Calculated properties

- PdIn4 in P4/mmm: r2SCAN (ρλ)_max (worst transport axis) 11.0 ×10⁻¹⁶ Ω m²
- Ni$_{5}$Zn$_{2}$GaB$_{2}$ in P4/mbm, #127: r2SCAN (ρλ)_max (worst transport axis) 19.7 ×10⁻¹⁶ Ω m²
- Ta$_{2}$Mo$_{4}$Ga$_{3}$C$_{3}$ in C2/c, #15: r2SCAN (ρλ)_max (worst transport axis) 36.0 ×10⁻¹⁶ Ω m²
- TiCrAlC in P6$_{3}$mc, #186: r2SCAN (ρλ)_max (worst transport axis) 75.5 ×10⁻¹⁶ Ω m²